Simulation summary

crystal	space group	case	theory	result
V2Bi5O12	C2/m	spins alternating (110) planes	HSE12s	magnetic moment per atom 0.05 μ_B/atom
InSbS<sub>3</sub>Se	P1, no. 1	-	r2SCAN	electron band mass 0.39 mₑ
Sr<sub>2</sub>MgO<sub>2</sub>I<sub>2</sub>	C2/m, no. 12	-1% (001) biaxial strain	PET-OMat-S (machine-learned potential)	V/N 25.4 Å³ per atom
Ga<sub>3</sub>Al<sub>3</sub>P<sub>4</sub>Sb<sub>2</sub>	P3m1, no. 156	-	r2SCAN	θ<sub>D</sub>^el 388.6 K